Calculated properties

## BaInOsO6 in P312, 189Os Mössbauer spectrum
DFT-r2SCAN results
Os quadrupole coupling constant: -27.99 mm/s
V_zz(Os): -39.3 ×10²¹ V/m²
asymmetry parameter of the electric field gradient at Os: 0.21

## monoclinic BaOsP2O8 in C2/m, No. 12, Mössbauer hyperfine parameters of 189Os
DFT-r2SCAN results
Os quadrupole coupling constant: -28.24 mm/s
V_zz(Os): -39.7 ×10²¹ V/m²
asymmetry parameter of the electric field gradient at Os: 0.38